Computed values

Au$_{7}$Zn (Fm$\bar{3}$m), indium dopant on a zinc site, 1 of 4 replaced / HSE06 (remark: doubtful: it includes the strain energy of another functional's geometry) / ΔE$_{sub}$: -0.03 eV
Ag$_{2}$HgGeTe$_{4}$ (I$\bar{4}$), thallium dopant on a mercury site, 1 of 4 replaced / BEEF-vdW (remark: doubtful: it includes the strain energy of another functional's geometry) / ΔE$_{sub}$: 0.14 eV
La$_{3}$ScZn$_{4}$ (P4/mmm), titanium dopant on a scandium site, 1 of 4 replaced / r2SCAN / ΔE$_{sub}$: 0.60 eV
HfPt$_{3}$S$_{8}$ (C2/m), aluminum dopant on a platinum site (site 2 of 2), 1 of 9 replaced / HSE06+D3(BJ) (remark: doubtful: it includes the strain energy of another functional's geometry) / ΔE$_{sub}$: -1.30 eV
M-fergusonite LuNbO$_{4}$, indium dopant on a niobium site, 1 of 4 replaced / PBEsol / ΔE$_{sub}$: 8.54 eV
LaCo$_{2}$BP (I4mm), potassium dopant on a lanthanum site, 1 of 5 replaced / PET-OMat-S (machine-learned potential) / ΔE$_{sub}$: 2.52 eV
L10 VIr (P4/mmm), molybdenum dopant on an iridium site, 1 of 16 replaced / PBEsol / ΔE$_{sub}$: 1.35 eV
MnPd$_{5}$S (P4/mmm), vanadium dopant on a manganese site, 1 of 4 replaced / BLYP (remark: doubtful: it includes the strain energy of another functional's geometry) / ΔE$_{sub}$: 0.32 eV
beta-CoAl, copper dopant on a cobalt site, 1 of 16 replaced / MS-B86bl (remark: doubtful: it includes the strain energy of another functional's geometry) / ΔE$_{sub}$: 1.22 eV
Pb$_{4}$Sn$_{2}$S$_{3}$Te$_{3}$ (P3m1), aluminum dopant on a tin site (next to 3 S and 3 Te), 1 of 6 replaced / PET-OMat-S (machine-learned potential) / ΔE$_{sub}$: -0.24 eV
CuAl$_{2}$O$_{4}$ (I4$_{1}$/amd), selenium dopant on a copper site, 1 of 4 replaced / r2SCAN / ΔE$_{sub}$: 2.96 eV
Zr4PtGa (I422), Y substituting for Zr, 1 in 16 / HSE06 (remark: doubtful: the cells may differ in a second way, such as a distortion that only some of them made, so their differences needn't come from the stated change) / ΔE$_{sub}$: 0.36 eV
Mg$_{9}$Si$_{5}$ (P6$_{3}$/m), platinum dopant on a silicon site (site 3 of 3), 1 of 10 replaced / MACE-MPA-0 (machine-learned potential) / ΔE$_{sub}$: -2.12 eV
HfSnS$_{4}$ (C2/m), antimony dopant on a tin site, 1 of 6 replaced / rev-vdW-DF2 (remark: doubtful: it includes the strain energy of another functional's geometry) / ΔE$_{sub}$: 0.53 eV
stannite Cu$_{2}$ZnSiSe$_{4}$, indium dopant on a zinc site, 1 of 4 replaced / r2SCAN / ΔE$_{sub}$: 1.30 eV
ordered Cs$_{2}$S$_{0.5}$Se$_{0.5}$ (R$\bar{3}$m), chlorine dopant on a sulfur site, 1 of 4 replaced / PET-OMat-S (machine-learned potential) / ΔE$_{sub}$: -0.63 eV
Zr$_{4}$S$_{5}$SeTe$_{2}$ (Pm), nitrogen dopant on a sulfur site (site 5 of 5), 1 of 15 replaced / HSE06+D3(BJ) / ΔE$_{sub}$: 1.34 eV
KLaTi$_{2}$O$_{6}$ (P4/mmm), antimony dopant on a titanium site, 1 of 8 replaced / PET-OMat-S+D3(BJ) (machine-learned potential) / ΔE$_{sub}$: 5.37 eV
In$_{3}$NP$_{2}$ (I$\bar{4}$m2), tellurium dopant on a phosphorus site, 1 of 10 replaced / MACE-MPA-0 (machine-learned potential) / ΔE$_{sub}$: 0.07 eV
Mg$_{3}$Zn$_{3}$S$_{4}$Te$_{2}$ (P3m1), bromine dopant on a sulfur site (site 2 of 4), 1 of 12 replaced / PET-OMat-S (machine-learned potential) / ΔE$_{sub}$: 0.52 eV
ScAg2ZnF7 (Imm2), Cu substituting for Zn, 1 in 4 / r2SCAN+D3(BJ) (remark: doubtful: it includes the strain energy of another functional's geometry) / ΔE$_{sub}$: 2.35 eV
alpha-Si$_{3}$N$_{4}$, tellurium dopant on a silicon site (site 2 of 2), 1 of 12 replaced / SevenNet-0 (machine-learned potential) / ΔE$_{sub}$: 7.05 eV
Pt (Fm$\bar{3}$m), substitutional iridium, 1 of 27 replaced / HSE06 (remark: doubtful: it includes the strain energy of another functional's geometry) / ΔE$_{sub}$: 0.35 eV
CoSn$_{2}$ (I4/mcm), gold dopant on a cobalt site, 1 of 8 replaced / r2SCAN / ΔE$_{sub}$: 0.20 eV